Calculations on Ni at the Zn position (Ni_Zn) (next to 1 Pd and 2 Zn) in Ba3Pd2Zn4 in C2/m (sublattice concentration 1/12) with BLYP (remark: doubtful: it includes the strain energy of another functional's geometry) yield a substitution energy E_sub of 0.60 eV.

With rMS-RPBEl, we obtain for Hf at the Ta position (Hf_Ta) in ScTaRuIr in F-43m (sublattice concentration 1/8) (remark: doubtful: it includes the strain energy of another functional's geometry) a substitution energy E_sub of -1.21 eV.

Calculations on F at the O position (F_O) (3-fold site) in MgRh2BiO6 in R3 (sublattice concentration 1/24) with mBEEF (remark: doubtful: it includes the strain energy of another functional's geometry) yield a substitution energy E_sub of -0.85 eV.

Calculations on F at the O position (F_O) in CsK4CuO2Se in P4/mmm (sublattice concentration 1/8) with DFT (PBEsol) yield a substitution energy E_sub of -0.34 eV.

Calculations on Sn at the As position (Sn_As) in SrFe2PAs in I4mm (sublattice concentration 1/5) with PET-OMat-S (machine-learned potential) yield a substitution energy E_sub of 1.58 eV.

With DFT (PBEsol), we obtain for Mg at the In position (Mg_In) (4-fold site) in In2Ga2N3As in R3m (sublattice concentration 1/8) (remark: doubtful) a substitution energy E_sub of -1.67 eV.

Calculations on Sb at the Hg position (Sb_Hg) in ordered Cd0.5Hg0.5Te in P3121 (sublattice concentration 1/9) with r²SCAN+D3(BJ) (remark: doubtful) yield a substitution energy E_sub of 1.31 eV.

With BEEF-vdW, we obtain for Ga at the Al position (Ga_Al) (site 1 of 3) in Y2IrPt3Al4 in P-4m2 (sublattice concentration 1/16) (remark: doubtful: it includes the strain energy of another functional's geometry) a substitution energy E_sub of 0.46 eV.

With mBEEF, we obtain for Cu at the Ni position (Cu_Ni) in NiSnO3 in R3c (sublattice concentration 1/8) (remark: doubtful: it includes the strain energy of another functional's geometry) a substitution energy E_sub of 1.62 eV.

With PET-OMAD-S+D3(BJ) (machine-learned potential), we obtain for Nb at the Pb position (Nb_Pb) in β-PbO2 in P42/mnm (sublattice concentration 1/8) a substitution energy E_sub of -6.40 eV.

Calculations on Si at the Ga position (Si_Ga) in LaGa in C2/c (sublattice concentration 1/14) with PET-OMat-S (machine-learned potential) yield a substitution energy E_sub of -0.40 eV.

Calculations on Cr substituting for Mn (next to 4 Mn and 4 Sn) in Mn2CoSn in F-43m (1 in 16) with MACE-MPA-0 (machine-learned potential) yield a substitution energy E_sub of 0.12 eV.